Simulation summary

formula; system; method; result
[RuF₂(OH)₂(H₂O)₂]⁻ in aqueous solution; octahedral, doublet; B3LYP-D4/C-PCM with no outer waters; "Ru–F bond distance 2.014 Å; Ru–O(hydroxide) bond distance 2.017 Å; Ru–OH₂ distance 2.124 Å"
aqueous-phase [RuF(H₂O)₅]3+; octahedral, triplet; B3LYP-D4/C-PCM with no outer waters; "Ru–F bond distance 1.833 Å; shortest Ru–O_w bond distance 2.000 Å; longest Ru–O(H2O) bond 2.027 Å"